DFT results

## GeS2 (amorphous), one CH4 molecule
r²SCAN+rVV10 results
remark: not checked against measurements; a learned potential made the glass; in some cells the top is approximate, as no saddle converged, or what the saddle joins is unconfirmed, or the barrier is only a lower bound for its path, or one of the path's saddles is unconfirmed, so the barrier may be too low
median percolation barrier for permeation through 5 glass cells, each measured from the free gas: 0.60 eV
E_top − E_gas for permeation, ZPE included (highest point of the easiest path through the glass above the free-gas level, 5-cell median): 0.65 eV
diffusion energy barrier ΔE_diff (top of the easiest pathway through the glass, with the lowest-energy site as zero), median value for 5 cells: 0.83 eV
E_diff incl. ZPE (top of easiest path through the glass vs. lowest site, median of 5 cells): 0.88 eV

## GeO2 (amorphous), one H2O molecule, at one cell's bottleneck, in a ring of 11 Ge and 11 O atoms, centred 2.18 Å from the nearest atom of the undisturbed glass, closest contact H to O 1.89 Å
rev-vdW-DF2 on r²SCAN+rVV10 geometries results
remark: not checked against measurements; a learned potential made the glass
permeation energy barrier ΔE_perm (top of the easiest pathway through the glass, with the free gas as zero): -0.07 eV
migration energy Em (deepest site to the peak of the lowest-barrier path across the glass): 0.74 eV

## amorphous Ga2O3, one triplet O2 molecule, at one cell's bottleneck, in a ring of 5 Ga and 5 O atoms, centred 1.44 Å from the nearest atom of the undisturbed glass, closest contact O to Ga 2.17 Å
PBE0-D3(BJ) on r²SCAN+rVV10 geometries results
remark: not checked against measurements; a learned potential made the glass; bonds of the glass change; the search can miss sites where the gas takes an electron or reacts; the gas is partly an ion, which semilocal DFT favours
permeation energy barrier ΔE_perm (top of the easiest pathway through the glass, with the free gas as zero): 3.66 eV
migration energy Em (deepest site to the peak of the lowest-barrier path across the glass): 2.83 eV

## LaAlO3 (amorphous), one H2 molecule
PBE0-D3(BJ) on r²SCAN+rVV10 geometries results
remark: not checked against measurements; a learned potential made the glass; for the intact gas, which may also react with the glass; in some cells the gas reacts beyond the saddle, or a lower path may be missing
median percolation barrier for permeation through 5 glass cells, each measured from the free gas: 1.22 eV

## amorphous SiOCN with 11% H (modelled as Si40O40N18C10H14), one triplet O2 molecule, at one cell's bottleneck, in a ring of 12 Si, 5 C, 4 N and 3 O atoms, centred 1.34 Å from the nearest atom of the undisturbed glass, closest contact O to H 2.14 Å
PBE0-D3(BJ) on r²SCAN+rVV10 geometries results
remark: not checked against measurements; the glass is a bond-switching model; the search can miss sites where the gas takes an electron or reacts; the barrier is only a lower bound for its path
permeation energy barrier ΔE_perm (top of the easiest pathway through the glass, with the free gas as zero): 0.61 eV
migration energy Em (deepest site to the peak of the lowest-barrier path across the glass): 0.87 eV

## a-SiOₓ (x = 1.5, Si44O66 model), one He atom, at one cell's bottleneck, in a ring of 7 Si and 7 O atoms, centred 2.3 Å from the nearest atom of the undisturbed glass, closest contact He to O 2.42 Å
rev-vdW-DF2 on r²SCAN+rVV10 geometries results
remark: not checked against measurements; the glass is a bond-switching model
permeation energy barrier ΔE_perm (top of the easiest pathway through the glass, with the free gas as zero): 0.21 eV
migration energy Em (deepest site to the peak of the lowest-barrier path across the glass): 0.26 eV

## borophosphosilicate glass with three B and two P to 14 Si (modelled as Si28B6P4O75), one N2 molecule, at one cell's bottleneck, in a ring of 5 Si, 3 B, 2 P and 10 O atoms, centred 1.99 Å from the nearest atom of the undisturbed glass, closest contact N to B 2.56 Å
r²SCAN on r²SCAN+rVV10 geometries results
remark: not checked against measurements; the glass is a bond-switching model
permeation energy barrier ΔE_perm (top of the easiest pathway through the glass, with the free gas as zero): 1.19 eV
migration energy Em (deepest site to the peak of the lowest-barrier path across the glass): 1.19 eV

## HfAl2O5 (amorphous), one Kr atom, at one cell's bottleneck, in a ring of 4 Al, 2 Hf and 6 O atoms, centred 1.54 Å from the nearest atom of the undisturbed glass, closest contact Kr to O 2.54 Å
r²SCAN+rVV10 results
remark: not checked against measurements; a learned potential made the glass; bonds of the glass change; a lower path may be missing
permeation energy barrier ΔE_perm (top of the easiest pathway through the glass, with the free gas as zero): 5.72 eV
migration energy Em (deepest site to the peak of the lowest-barrier path across the glass): 4.31 eV
ΔE_ZPE for the barrier to permeation: 0.03 eV

## amorphous CaMgSi2O6, one triplet O2 molecule, at one cell's bottleneck, in a ring of 2 Ca, 4 Si and 6 O atoms, centred 1.47 Å from the nearest atom of the undisturbed glass, closest contact O to O 2.34 Å
r²SCAN on r²SCAN+rVV10 geometries results
remark: not checked against measurements; a learned potential made the glass; bonds of the glass change; the search can miss sites where the gas takes an electron or reacts
permeation energy barrier ΔE_perm (top of the easiest pathway through the glass, with the free gas as zero): 1.80 eV
migration energy Em (deepest site to the peak of the lowest-barrier path across the glass): 1.28 eV

## amorphous MgSiO3, one Ar atom, at one cell's bottleneck, in a ring of 3 Mg, 3 Si and 6 O atoms, centred 2.03 Å from the nearest atom of the undisturbed glass, closest contact Ar to O 2.45 Å
rev-vdW-DF2 on r²SCAN+rVV10 geometries results
remark: not checked against measurements; a learned potential made the glass; bonds of the glass change; one of the path's saddles is unconfirmed, so the barrier may be too low; a lower path may be missing
permeation energy barrier ΔE_perm (top of the easiest pathway through the glass, with the free gas as zero): 3.11 eV
migration energy Em (deepest site to the peak of the lowest-barrier path across the glass): 2.40 eV

## a-SiOₓ (x = 1.75, Si40O70 model), one triplet O2 molecule, at one cell's bottleneck, in a ring of 7 Si and 7 O atoms, centred 1.9 Å from the nearest atom of the undisturbed glass, closest contact O to O 2.48 Å
rev-vdW-DF2 on r²SCAN+rVV10 geometries results
remark: not checked against measurements; the glass is a bond-switching model; the search can miss sites where the gas takes an electron or reacts
permeation energy barrier ΔE_perm (top of the easiest pathway through the glass, with the free gas as zero): 1.03 eV
migration energy Em (deepest site to the peak of the lowest-barrier path across the glass): 1.28 eV

## SnO2 (amorphous), one Kr atom, at one cell's bottleneck, centred 1.55 Å from the nearest atom of the undisturbed glass, closest contact Kr to O 2.51 Å
rev-vdW-DF2 on r²SCAN+rVV10 geometries results
remark: not checked against measurements; a learned potential made the glass; bonds of the glass change; what the saddle joins is unconfirmed; one of the path's saddles is unconfirmed, so the barrier may be too low; a lower path may be missing; the top is approximate, as no saddle converged
permeation energy barrier ΔE_perm (top of the easiest pathway through the glass, with the free gas as zero): 6.59 eV
migration energy Em (deepest site to the peak of the lowest-barrier path across the glass): 3.40 eV

## amorphous InGaZnO4, one N2 molecule, at one cell's bottleneck, centred 1.25 Å from the nearest atom of the undisturbed glass, closest contact N to O 2.21 Å
PBE0-D3(BJ) on r²SCAN+rVV10 geometries results
remark: not checked against measurements; a learned potential made the glass; bonds of the glass change; what the saddle joins is unconfirmed; the barrier is only a lower bound for its path; a lower path may be missing
permeation energy barrier ΔE_perm (top of the easiest pathway through the glass, with the free gas as zero): 4.49 eV
migration energy Em (deepest site to the peak of the lowest-barrier path across the glass): 3.95 eV

## Na2Si2O5 (amorphous), one H2 molecule
r²SCAN+rVV10 results
remark: not checked against measurements; a learned potential made the glass; in some cells the top is approximate, as no saddle converged, or one of the path's saddles is unconfirmed, so the barrier may be too low, or a lower path may be missing
median percolation barrier for permeation through 5 glass cells, each measured from the free gas: 0.61 eV
E_top − E_gas for permeation, ZPE included (highest point of the easiest path through the glass above the free-gas level, 5-cell median): 0.75 eV
diffusion energy barrier ΔE_diff (top of the easiest pathway through the glass, with the lowest-energy site as zero), median value for 5 cells: 0.74 eV
E_diff incl. ZPE (top of easiest path through the glass vs. lowest site, median of 5 cells): 0.78 eV

## Al3O3N (amorphous), one N2 molecule, at one cell's bottleneck, in a ring of 5 Al, 2 N and 3 O atoms, centred 2.01 Å from the nearest atom of the undisturbed glass, closest contact N to O 2.15 Å
rev-vdW-DF2 on r²SCAN+rVV10 geometries results
remark: not checked against measurements; a learned potential made the glass; bonds of the glass change; for the intact gas, which may also react with the glass; the gas is partly an ion, which semilocal DFT favours; a lower path may be missing
permeation energy barrier ΔE_perm (top of the easiest pathway through the glass, with the free gas as zero): 5.49 eV
migration energy Em (deepest site to the peak of the lowest-barrier path across the glass): 3.41 eV

## amorphous WO3, one N2 molecule, at one cell's bottleneck, centred 3.34 Å from the nearest atom of the undisturbed glass, closest contact N to O 3.12 Å
rev-vdW-DF2 on r²SCAN+rVV10 geometries results
remark: not checked against measurements; a learned potential made the glass; its cells are open ones, with large voids; the gas only turns or shifts at the saddle; the barrier is only a lower bound for its path; a lower path may be missing
permeation energy barrier ΔE_perm (top of the easiest pathway through the glass, with the free gas as zero): -0.13 eV
migration energy Em (deepest site to the peak of the lowest-barrier path across the glass): 0.20 eV